{"compound": "HfMoSi", "space_group": "Pnma", "method": "r²SCAN", "plasma frequency [eV]": 3.04, "rms Fermi velocity [×10⁵ m/s]": 3.83, "resistivity times mean free path [×10⁻¹⁶ Ω m²]": 22.0, "lowest plasma frequency [eV]": 2.77, "highest plasma frequency [eV]": 3.22, "resistivity times mean free path along best axis [×10⁻¹⁶ Ω m²]": 20.2}
{"compound": "Sr2AlV11O22", "space_group": "Amm2", "method": "r²SCAN+U", "energy above hull [meV/atom]": 15, "density [g/cm³]": 4.87}
{"compound": "C28H26Mn2N4O10", "space_group": "P-1, no. 2", "method": "HSE06", "theoretical least direct gap [eV]": 2.79}
{"compound": "Na2La(CO3)(PO4)", "space_group": "P21/m", "method": "r²SCAN", "hole mass (along a) [m_e]": 4.4, "hole mass (along c) [m_e]": 40}